Simulation summary

We ran r²SCAN on OV (001) (space group P4/nmm, no. 129) (13.4 Å film) (remark: doubtful) and found that its surface energy is -1.00 J/m². We ran PET-MAD-S 1.6+D3(BJ) (machine-learned potential) on ordered Mg0.5Cd0.5S0.5Se0.5 (11-20) (space group P3m1, no. 156) (4.2 Å film) and found that its surface energy is 0.52 J/m². When CsO2Tl (11-20) (space group R-3m, no. 166) (3.5 Å film) is calculated with MACE-MPA-0+D3(BJ) (machine-learned potential), the surface energy is 0.30 J/m². When BCrW (001) (space group Pnma, no. 62) (10.6 Å film) is calculated with MACE-MPA-0 (machine-learned potential), the surface energy is 3.41 J/m². We ran GGA-PBEsol on Au2Nb (001) (space group Cmcm, no. 63) (12.0 Å film) and found that its surface energy is 1.27 J/m². We ran r2SCAN+SOC on CoFe2Ni3 (10-10) (space group P-3m1, no. 164) (4.3 Å film) (remark: doubtful: it includes the strain energy of another functional's geometry) and found that its surface energy is 2.40 J/m². When the (100) surface of In2TeMoO8 (space group Cmmm) (10.1 Å film) is calculated with GAM (remark: doubtful: it includes the strain energy of another functional's geometry), the surface energy is 1.24 J/m². When CaFHO (100) (space group Pmn21, no. 31) (10.6 Å film) is calculated with HSE, the surface energy is 0.77 J/m². When N5Nb3Ti2 (110) (space group I4/mmm, no. 139) (4.3 Å film) is calculated with r²SCAN, the surface energy is 1.32 J/m². We ran HISS on Ru6V5Zn (010) (space group Cmmm, no. 65) (12.6 Å film) (remark: doubtful: it includes the strain energy of another functional's geometry) and found that its surface energy is 3.05 J/m². When AuS4V2 (110) (space group Imm2, no. 44) (15.3 Å film) is calculated with r²SCAN, the surface energy is 0.93 J/m². When AsCdSbSn (11-20) (space group R3m, no. 160) (4.4 Å film) is calculated with r2SCAN+SOC (remark: doubtful: it includes the strain energy of another functional's geometry), the surface energy is 0.40 J/m². We ran MEAM (force field) on Co2Mn5 (001) (space group C2/c, no. 15) (12.4 Å film) and found that its surface energy is 1.72 J/m². When TiZn6 (0001) (space group R-3m, no. 166) (13.8 Å film) is calculated with SevenNet-0 (machine-learned potential), the surface energy is 0.72 J/m². When AgRhTe4 (100) (space group P2/m, no. 10) (20.5 Å film) is calculated with optB86b-vdW (remark: doubtful: it includes the strain energy of another functional's geometry), the surface energy is 0.47 J/m². We ran HSE on Ni2PtSc3 (101) (space group P4/mmm, no. 123) (12.0 Å film) (remark: doubtful: it includes the strain energy of another functional's geometry) and found that its surface energy is 1.74 J/m².